one additional Br atom incorporated in an amorphous TaN matrix, mean across simulation boxes, uncorrected for zero-point motion by r²SCAN (remark: not checked against measurements; a saddle's energy may be too low, if the glass itself settled; a cell of the glass isn't fully settled; the settled glass's own saddles weren't calculated, which makes the barrier unsure; for H in metallic glasses such barriers are mostly above the measured ones; a learned potential made the glass) → permeation activation energy (per atom, referenced to gas-phase Br₂) 5.46 eV
one additional C atom incorporated in an amorphous W₄N matrix, mean across simulation boxes, uncorrected for zero-point motion by RPBE on rescaled r2SCAN geometries (remark: not checked against measurements; a cell of the glass isn't fully settled; the settled glass's own saddles weren't calculated, which makes the barrier unsure; for H in metallic glasses such barriers are mostly above the measured ones; a learned potential made the glass) → permeation barrier per C atom with respect to diamond 1.49 eV
one additional F atom incorporated in an amorphous Ta₄N matrix, in one cell, at the highest saddle of the easiest endless path, with nearby atoms Ta 2.15, Ta 2.17, Ta 2.23, Ta 2.30 Å away, without zero-point energy by RPBE on rescaled r2SCAN geometries (remark: not checked against measurements; for H in metallic glasses such barriers are mostly above the measured ones; a learned potential made the glass) → permeation activation energy (per atom, referenced to gas-phase F₂) -0.69 eV
one additional F atom incorporated in an amorphous Ta₅₀C₂₅N₂₅ matrix, mean across simulation boxes, uncorrected for zero-point motion by RPBE on rescaled r2SCAN geometries (remark: not checked against measurements; an unconverged hop may be higher; for H in metallic glasses such barriers are mostly above the measured ones; a learned potential made the glass) → permeation activation energy (per atom, referenced to gas-phase F₂) -0.48 eV
one additional H atom incorporated in an amorphous TaC matrix, single-cell result, rate-determining transition state of the easiest path percolating through the periodic cell, local environment C 1.76, Ta 1.83, Ta 1.92 Å, without zero-point energy by PBEsol on rescaled r2SCAN geometries (remark: not checked against measurements; for H in metallic glasses such barriers are mostly above the measured ones; a learned potential made the glass) → permeation activation energy (per atom, referenced to gas-phase H₂) 0.79 eV, energy barrier to diffusion E_diff 1.26 eV
one additional H atom incorporated in an amorphous Ta₄N matrix, mean across simulation boxes, uncorrected for zero-point motion by PBEsol on rescaled r2SCAN geometries (remark: not checked against measurements; for H in metallic glasses such barriers are mostly above the measured ones; a learned potential made the glass) → permeation activation energy (per atom, referenced to gas-phase H₂) 0.00 eV, energy barrier to diffusion E_diff 0.67 eV
one additional Ar atom incorporated in an amorphous TiN matrix, in one cell, at the highest saddle of the easiest endless path, with nearby atoms N 2.36, N 2.37, Ti 2.37, Ti 2.39, Ti 2.48, N 2.55, N 2.60, Ti 2.72 Å away, without zero-point energy by r²SCAN (remark: not checked against measurements; for H in metallic glasses such barriers are mostly above the measured ones; a learned potential made the glass) → solution energy plus diffusion barrier per atom, from Ar gas 7.55 eV
one additional Cl atom incorporated in an amorphous TaC matrix, mean across simulation boxes, uncorrected for zero-point motion by PBEsol on rescaled r2SCAN geometries (remark: not checked against measurements; an unconverged hop may be higher; leaves out a cell with no converged saddle; for H in metallic glasses such barriers are mostly above the measured ones; a learned potential made the glass) → permeation activation energy (per atom, referenced to gas-phase Cl₂) 4.24 eV
one additional F atom incorporated in an amorphous Ti₄₂C₁₇N₄₁ matrix, mean across simulation boxes, uncorrected for zero-point motion by RPBE on rescaled r2SCAN geometries (remark: not checked against measurements; a cell of the glass isn't fully settled; the settled glass's own saddles weren't calculated, which makes the barrier unsure; for H in metallic glasses such barriers are mostly above the measured ones; a learned potential made the glass) → permeation activation energy (per atom, referenced to gas-phase F₂) -1.35 eV
an extra S atom in amorphous W2N, in one cell, at the highest saddle of the easiest endless path, with nearby atoms W 2.29, W 2.35, W 2.38, W 2.40, W 2.40, N 2.48, N 2.59 Å away, without zero-point energy by PBEsol on rescaled r2SCAN geometries (remark: not checked against measurements; the glass itself settled at a saddle, which makes this unsure; a cell of the glass isn't fully settled; the settled glass's own saddles weren't calculated, which makes the barrier unsure; for H in metallic glasses such barriers are mostly above the measured ones; a learned potential made the glass) → per-atom permeation barrier with respect to gaseous triplet S₂ 2.04 eV
an extra N atom in amorphous Al60Ti40, in one cell, at the highest saddle of the easiest endless path, with nearby atoms Al 1.90, Al 1.95, Ti 1.95, Ti 2.18 Å away, without zero-point energy by PBEsol on rescaled r2SCAN geometries (remark: not checked against measurements; for H in metallic glasses such barriers are mostly above the measured ones; a learned potential made the glass) → permeation activation energy (per atom, referenced to gas-phase N₂) -1.06 eV, energy barrier to diffusion E_diff 2.03 eV
an extra H atom in amorphous Ru37Ta37N26, in one cell, at the highest saddle of the easiest endless path, with nearby atoms Ru 1.68, Ru 1.69, Ta 1.89 Å away, without zero-point energy by RPBE on rescaled r2SCAN geometries (remark: not checked against measurements; for H in metallic glasses such barriers are mostly above the measured ones; a learned potential made the glass) → permeation activation energy (per atom, referenced to gas-phase H₂) 0.63 eV, energy barrier to diffusion E_diff 0.79 eV
one additional O atom incorporated in an amorphous W₂N matrix, in one cell, at the highest saddle of the easiest endless path, with nearby atoms W 1.92, W 1.94, W 2.19, W 2.23 Å away, without zero-point energy by PBEsol on rescaled r2SCAN geometries (remark: not checked against measurements; a cell of the glass isn't fully settled; the settled glass's own saddles weren't calculated, which makes the barrier unsure; for H in metallic glasses such barriers are mostly above the measured ones; a learned potential made the glass) → per-atom permeation barrier with respect to gaseous triplet O₂ -0.07 eV